Q: What does PET-MAD-S 1.6 (machine-learned potential) give for monoclinic SnPbMg₂Se₄ [P2/m]?
A: The formation energy is -0.97 eV per atom.

Task: estimate the SCAN result for hexagonal RuLiAs [P-62m].
Answer: density of states within about 0.2 eV of the Fermi level 0.300 states/eV per atom

Task: estimate the r2SCAN+rVV10 result for monoclinic Sn₂TiSe₆ [C2/m].
Answer: lowest optical phonon at the zone centre (negative if imaginary) -109.4 cm⁻¹

Task: estimate the PET-OMat-S (machine-learned potential) result for tetragonal CuBaP [I4₁md].
Answer: formation energy -0.70 eV per atom

Q: What does PBEsol give for zinc-blende GaSb [F-43m]?
A: The volume is 28.6 Å³ per atom.

Q: What does PBEsol give for TiNbV4 [F-43m]?
A: The volume is 14.5 Å³ per atom.

Task: estimate the PBEsol+SOC result for hexagonal PbFe₃ [P6₃/mmc].
Answer: magnetic moment 1.85 μB per atom

Task: estimate the BEEF-vdW result for LaZrCu2Ga2 [P-6m2].
Answer: calculated band gap 0.00 eV